hexagonal close-packed Zn ((11-20)-plane biaxial strain: +2.25%, cell clamped out of plane) was studied in PBEsol, where its lowest optical phonon at the zone centre (negative if imaginary) equals 65.47 cm⁻¹.